Computed values

| Compound | Space group | Case | Method | Remark | Work function [eV] |
|---|---|---|---|---|---|
| NbSn2S4Se2 | C2/m | sheet, 2 layers | TM | - | 5.54 |
| AgCuAu2Sn2 | Cmme | (010) surface, 13.3 Å film | r2SCAN | - | 4.58 |
| MgZrSb | I4/mmm | (001) surface, 7.4 Å film | HSE12s+SOC | - | 3.43 |
| MnFeHfSi2 (100) surface | I-4m2, tetragonal | 7.4 Å film | HLE17 | doubtful | 5.10 |